DFT results

Crystal  Symmetry  Method  Result
Cu2NiMn  I4/mmm  SevenNet-0 (machine-learned potential)  modulus of rigidity (Hill average) 43.25 GPa; Young's modulus (Voigt–Reuss–Hill average) 116.7 GPa; elastic modulus C11 169.7 GPa; elastic modulus C12 128.4 GPa; elastic modulus C13 99.92 GPa; elastic modulus C33 165.5 GPa
Au2YGe2  I4/mmm  WC  calculated E_gap 0.0 eV